DFT results

formula	space group	system	functional	remark	result
alpha-alumina	-	oxygen vacancy complexed with substitutional nitrogen on the oxygen site (V<sub>O</sub>–N<sub>O</sub>), charge +1, C1 symmetry, atom: the defect's N, with 4 Al as neighbours	r2SCAN	-	on-site force constant (stiffest axis, with all other atoms held) 37.1 eV/Å²; on-site force constant (middle axis, with all other atoms held) 24.5 eV/Å²; on-site force constant (softest axis, with all other atoms held) 14.9 eV/Å²
diamond cubic Si	Fd-3m	Bi on Si's site next to interstitial Cl, charge 0, C1 but nearly Cs symmetry, atom: the defect's Cl, with 1 Si and 1 Bi as neighbours	r2SCAN	may depend on the cell's size and k-points	on-site force constant (stiffest axis, with all other atoms held) 19.0 eV/Å²; on-site force constant (middle axis, with all other atoms held) 3.44 eV/Å²; on-site force constant (softest axis, with all other atoms held) 0.61 eV/Å²
4H-silicon carbide	-	substitutional scandium on the silicon site complexed with carbon on the silicon site (Sc<sub>Si</sub>–C<sub>Si</sub>), 4H polytype, charge 0, Cs symmetry, atom: the defect's C, with 3 C as neighbours	r2SCAN	-	on-site force constant (stiffest axis, with all other atoms held) 44.0 eV/Å²; on-site force constant (middle axis, with all other atoms held) 28.7 eV/Å²; on-site force constant (softest axis, with all other atoms held) 16.6 eV/Å²
ordered Hf<sub>0.5</sub>Zr<sub>0.5</sub>O<sub>2</sub>	Pc, No. 7	interstitial hydrogen atom complexed with substitutional yttrium on the zirconium site (H<sub>i</sub>–Y<sub>Zr</sub>), polar orthorhombic phase, Hf and Zr in alternate (001) planes, charge 0, C1 symmetry, atom: the defect's H, with 1 O, 1 Y and 1 Hf as neighbours	r2SCAN	-	on-site force constant (stiffest axis, with all other atoms held) 44.7 eV/Å²; on-site force constant (middle axis, with all other atoms held) 3.19 eV/Å²; on-site force constant (softest axis, with all other atoms held) 2.34 eV/Å²; harmonic zero-point energy with H less that with D 92 meV
monoclinic HfO2	P21/c	Si on Hf's site next to interstitial N, charge +1, C1 symmetry, atom: the defect's Si, with 3 O and 1 N as neighbours	r2SCAN	-	on-site force constant (stiffest axis, with all other atoms held) 50.4 eV/Å²; on-site force constant (middle axis, with all other atoms held) 37.0 eV/Å²; on-site force constant (softest axis, with all other atoms held) 33.5 eV/Å²
baddeleyite (zirconia)	-	substitutional nitrogen on the oxygen site complexed with substitutional nitrogen on the oxygen site (N<sub>O</sub>–N<sub>O</sub>), charge +4, at a 3-fold site of O, C1 symmetry, atom: one of the defect's two N, with 1 N and 3 Zr as neighbours	r2SCAN	-	on-site force constant (stiffest axis, with all other atoms held) 134.0 eV/Å²; on-site force constant (middle axis, with all other atoms held) 6.19 eV/Å²; on-site force constant (softest axis, with all other atoms held) 3.23 eV/Å²
β-silicon nitride	-	silicon on the nitrogen site complexed with substitutional magnesium on the silicon site (Si<sub>N</sub>–Mg<sub>Si</sub>), charge +1, Cs symmetry, atom: the defect's Si, with 3 N as neighbours	r2SCAN	-	on-site force constant (stiffest axis, with all other atoms held) 18.4 eV/Å²; on-site force constant (middle axis, with all other atoms held) 14.8 eV/Å²; on-site force constant (softest axis, with all other atoms held) 6.71 eV/Å²
aluminum nitride	-	native nitrogen interstitial complexed with an interstitial hydrogen atom (N<sub>i</sub>–H<sub>i</sub>), charge -2, Cs symmetry, atom: the defect's N, with 1 N and 3 Al as neighbours	r2SCAN	-	on-site force constant (stiffest axis, with all other atoms held) 37.2 eV/Å²; on-site force constant (middle axis, with all other atoms held) 18.0 eV/Å²; on-site force constant (softest axis, with all other atoms held) 16.2 eV/Å²
quartz (silica)	P3<sub>2</sub>21, No. 154	native oxygen interstitial complexed with substitutional zirconium on the silicon site (O<sub>i</sub>–Zr<sub>Si</sub>), charge -2, C1 symmetry, atom: the defect's O, with 1 Si and 1 Zr as neighbours	r2SCAN	further local modes may be missing	on-site force constant (stiffest axis, with all other atoms held) 38.2 eV/Å²; on-site force constant (middle axis, with all other atoms held) 9.33 eV/Å²; on-site force constant (softest axis, with all other atoms held) 5.98 eV/Å²
gallium nitride	-	nitrogen on the gallium site (N<sub>Ga</sub>), charge +2, Cs symmetry, atom: the defect's N, with 3 N as neighbours	r2SCAN	-	on-site force constant (stiffest axis, with all other atoms held) 48.2 eV/Å²; on-site force constant (middle axis, with all other atoms held) 32.6 eV/Å²; on-site force constant (softest axis, with all other atoms held) 14.0 eV/Å²